Crystal; Space group; System; Theory; Remark; Formation energy [eV/atom]
tetragonal CHfNZr; P4/mmm, No. 123; -; PBE; doubtful: it includes the strain energy of another functional's geometry; -1.53
HfZrNb2S8; P2/m; -; PBE+D3(BJ); -; -1.37
trigonal C4NbSb2Ta; P3m1, No. 156; 2 + 2 superlattice; PBE; doubtful: it includes the strain energy of another functional's geometry; 0.63
trigonal CNNbTa; P3m1, No. 156; 2 + 2 superlattice; PBEsol; -; -0.95
tetragonal Al2Co2TiW; P-4m2, No. 115; 2 + 2 superlattice; MACE-MPA-0 (machine-learned potential); -; -0.25
monoclinic AlAsGaSb; Pm, No. 6; 1 + 1 superlattice; LAK; doubtful: it includes the strain energy of another functional's geometry; -0.36
trigonal CoCu2Ni2Pt; P3m1, No. 156; 2 + 2 superlattice; PET-OMat-S (machine-learned potential); -; 0.04
monoclinic S2Se2TaW; Pm, No. 6; -; rev-vdW-DF2; doubtful: it includes the strain energy of another functional's geometry; -0.87
rhombohedral Ga2PSb; R3m, No. 160; -; PET-OMat-S (machine-learned potential); -; -0.20
tetragonal AlAsHfTe2Zr; P-4m2, No. 115; 2 + 2 superlattice; PBE; -; -0.77
tetragonal GeLaPt; I41md, No. 109; -; AM05; doubtful: it includes the strain energy of another functional's geometry; -1.07
orthorhombic Al4CuNbRuTi; Pmm2, No. 25; 1 + 1 superlattice; PBEsol; -; -0.30